Simulation summary

Task: estimate the r²SCAN+rVV10 result for Fm-3m Au(111) on R-3m KLuS2(0001) (remark: this method failed a lab check: work of separation).
Answer: ideal work of separation (W_sep) 0.479 J/m^2

Task: estimate the r²SCAN+rVV10 result for W5Si3(110) on a Bi2Al4O9(100) substrate, fit 2 (remark: this method failed a lab check: work of separation).
Answer: ideal work of separation (W_sep) 2.07 J/m^2

Q: What does r²SCAN+rVV10 give for WP2(010) on a CuSe2(001) substrate?
A: The ideal work of separation (W_sep) is 1.25 J/m^2, the minimum interfacial distance is 2.25 Å and the work function difference (WP2 minus CuSe2) is -0.210 eV.

Q: What does r²SCAN+rVV10 give for Al(110) on a Co2FeGa(110) substrate?
A: The ideal work of separation (W_sep) is 3.43 J/m^2, the minimum interfacial distance is 2.39 Å and the work function difference (Al minus Co2FeGa) is -0.490 eV.